Simulation summary

When interstitial H next to interstitial H in α-Al2O3 (R-3c) (charge +2, C1 symmetry, atom: the other of the defect's two H, with 1 O as neighbours) is calculated with r2SCAN, the maximum eigenvalue of the atom's 3×3 on-site Hessian block (all other atoms frozen) is 37.0 eV/Å², the on-site IFC (intermediate axis, other atoms fixed) is 5.52 eV/Å², the self-force constant along the softest principal axis with the rest of the lattice frozen is 3.62 eV/Å² and the harmonic ZPE(H) − ZPE(D) is 95 meV.

We ran r2SCAN on the Zr-H pair (Zr_Hf–H_i) in monoclinic HfO2 (P2_1/c) (charge -1, C1 symmetry, atom: the defect's H, with 2 Hf, 1 Zr and 4 O as neighbours) and found that its maximum eigenvalue of the atom's 3×3 on-site Hessian block (all other atoms frozen) is 8.35 eV/Å², its on-site IFC (intermediate axis, other atoms fixed) is 7.09 eV/Å², its self-force constant along the softest principal axis with the rest of the lattice frozen is 3.10 eV/Å² and its harmonic ZPE(H) − ZPE(D) is 68 meV.

When the H-O pair (H_i–O_i) in alpha-quartz SiO2 (P3_221) (charge -1, C1 symmetry, atom: the defect's H, with 1 O as neighbours) is calculated with r2SCAN, the maximum eigenvalue of the atom's 3×3 on-site Hessian block (all other atoms frozen) is 51.8 eV/Å², the on-site IFC (intermediate axis, other atoms fixed) is 3.79 eV/Å², the self-force constant along the softest principal axis with the rest of the lattice frozen is 1.13 eV/Å² and the harmonic ZPE(H) − ZPE(D) is 93 meV.

We ran r2SCAN on B on Si's site in beta-Si3N4 (P63/m) (charge -1, Cs symmetry, atom: the defect's B, with 4 N as neighbours) and found that its maximum eigenvalue of the atom's 3×3 on-site Hessian block (all other atoms frozen) is 20.2 eV/Å², its on-site IFC (intermediate axis, other atoms fixed) is 19.4 eV/Å² and its self-force constant along the softest principal axis with the rest of the lattice frozen is 18.0 eV/Å².

When the N-H pair (N_O–H_i) in Si2N2O (Cmc2_1) (charge 0, Cs symmetry, atom: the defect's N, with 1 H and 2 Si as neighbours) is calculated with r2SCAN, the maximum eigenvalue of the atom's 3×3 on-site Hessian block (all other atoms frozen) is 55.3 eV/Å², the on-site IFC (intermediate axis, other atoms fixed) is 49.9 eV/Å² and the self-force constant along the softest principal axis with the rest of the lattice frozen is 5.05 eV/Å².

When the C-Si pair (CO–SiHf) in ordered Hf0.5Zr0.5O2 (Pc) (polar orthorhombic phase, Hf and Zr in alternate (001) planes, charge +4, at a 4-fold site of O, C1 symmetry, atom: the defect's Si, with 4 O, 1 C and 1 Zr as neighbours) is calculated with r2SCAN, the maximum eigenvalue of the atom's 3×3 on-site Hessian block (all other atoms frozen) is 47.0 eV/Å², the on-site IFC (intermediate axis, other atoms fixed) is 40.0 eV/Å² and the self-force constant along the softest principal axis with the rest of the lattice frozen is 20.4 eV/Å².

We ran r2SCAN on Bi on Si's site next to C on Si's site in diamond cubic Si (Fd-3m) (charge 0, C3v symmetry, atom: the defect's C, with 3 Si and 1 Bi as neighbours) and found that its maximum eigenvalue of the atom's 3×3 on-site Hessian block (all other atoms frozen) is 17.7 eV/Å², its on-site IFC (intermediate axis, other atoms fixed) is 17.1 eV/Å² and its self-force constant along the softest principal axis with the rest of the lattice frozen is 4.75 eV/Å².

When the Be-C pair (BeB–CN) in BN (F-43m) (charge 0, C3v symmetry, atom: the defect's C, with 3 B and 1 Be as neighbours) is calculated with r2SCAN, the maximum eigenvalue of the atom's 3×3 on-site Hessian block (all other atoms frozen) is 41.6 eV/Å², the on-site IFC (intermediate axis, other atoms fixed) is 40.0 eV/Å² and the self-force constant along the softest principal axis with the rest of the lattice frozen is 19.6 eV/Å².

We ran r2SCAN on the C-Mo pair (CO–MoIn) in bixbyite In2O3 (Ia-3) (charge +3, C1 symmetry, atom: the defect's C, with 1 O, 1 Mo and 1 In as neighbours) and found that its maximum eigenvalue of the atom's 3×3 on-site Hessian block (all other atoms frozen) is 55.6 eV/Å², its on-site IFC (intermediate axis, other atoms fixed) is 15.5 eV/Å² and its self-force constant along the softest principal axis with the rest of the lattice frozen is 11.2 eV/Å².

We ran r2SCAN on Si on As's site next to Si on Ga's site in zinc-blende GaAs (F-43m) (charge 0, C3v symmetry, atom: the other of the defect's two Si, with 1 Si and 3 As as neighbours) and found that its maximum eigenvalue of the atom's 3×3 on-site Hessian block (all other atoms frozen) is 13.7 eV/Å², its on-site IFC (intermediate axis, other atoms fixed) is 11.3 eV/Å² and its self-force constant along the softest principal axis with the rest of the lattice frozen is 11.3 eV/Å².

When the H-H pair (H_i–H_i) in zircon-type HfSiO4 (charge -2, C2 symmetry, atom: the other of the defect's two H, with 2 Si as neighbours) is calculated with r2SCAN, the maximum eigenvalue of the atom's 3×3 on-site Hessian block (all other atoms frozen) is 15.6 eV/Å², the on-site IFC (intermediate axis, other atoms fixed) is 6.83 eV/Å², the self-force constant along the softest principal axis with the rest of the lattice frozen is 3.83 eV/Å² and the harmonic ZPE(H) − ZPE(D) is 79 meV.

We ran r2SCAN on the B-H pair (B_Si–H_i) in 4H-SiC (P6_3mc) (4H polytype, charge 0, C3v symmetry, atom: the defect's H, with 1 C as neighbours) and found that its maximum eigenvalue of the atom's 3×3 on-site Hessian block (all other atoms frozen) is 32.8 eV/Å², its on-site IFC (intermediate axis, other atoms fixed) is 1.43 eV/Å², its self-force constant along the softest principal axis with the rest of the lattice frozen is 1.41 eV/Å² and its harmonic ZPE(H) − ZPE(D) is 74 meV.

When the Ge-O pair (GeAl–ON) in wurtzite AlN (P6_3mc) (charge -2, Cs symmetry, atom: the defect's O, with 3 Al as neighbours) is calculated with r2SCAN, the maximum eigenvalue of the atom's 3×3 on-site Hessian block (all other atoms frozen) is 25.0 eV/Å², the on-site IFC (intermediate axis, other atoms fixed) is 23.4 eV/Å² and the self-force constant along the softest principal axis with the rest of the lattice frozen is 7.51 eV/Å².

When the Al-Ga pair (Al_Ga–Ga_i) in beta-Ga2O3 (charge +1, at a 4-fold site of Ga, Cs symmetry, atom: the defect's Al, with 4 O and 1 Ga as neighbours) is calculated with r2SCAN (remark: the structure may be metastable in r2SCAN), the maximum eigenvalue of the atom's 3×3 on-site Hessian block (all other atoms frozen) is 40.2 eV/Å², the on-site IFC (intermediate axis, other atoms fixed) is 28.2 eV/Å² and the self-force constant along the softest principal axis with the rest of the lattice frozen is 18.0 eV/Å².

When N on O's site next to N on O's site in monoclinic ZrO2 (P21/c) (charge +4, at a 3-fold site of O, C1 symmetry, atom: one of the defect's two N, with 1 N and 3 Zr as neighbours) is calculated with r2SCAN, the maximum eigenvalue of the atom's 3×3 on-site Hessian block (all other atoms frozen) is 134.0 eV/Å², the on-site IFC (intermediate axis, other atoms fixed) is 6.19 eV/Å² and the self-force constant along the softest principal axis with the rest of the lattice frozen is 3.23 eV/Å².

We ran r2SCAN on Ga on Ge's site next to P on Ge's site in diamond-cubic Ge (Fd-3m) (at the measured lattice, charge 0, C3v symmetry, atom: the defect's P, with 3 Ge and 1 Ga as neighbours) and found that its maximum eigenvalue of the atom's 3×3 on-site Hessian block (all other atoms frozen) is 10.9 eV/Å², its on-site IFC (intermediate axis, other atoms fixed) is 10.9 eV/Å² and its self-force constant along the softest principal axis with the rest of the lattice frozen is 10.9 eV/Å².

When the Mg-O pair (MgC–OC) in diamond (C) (charge -1, Cs symmetry, atom: the defect's O, with 2 C and 1 Mg as neighbours) is calculated with r2SCAN, the maximum eigenvalue of the atom's 3×3 on-site Hessian block (all other atoms frozen) is 47.1 eV/Å², the on-site IFC (intermediate axis, other atoms fixed) is 37.3 eV/Å² and the self-force constant along the softest principal axis with the rest of the lattice frozen is 19.5 eV/Å².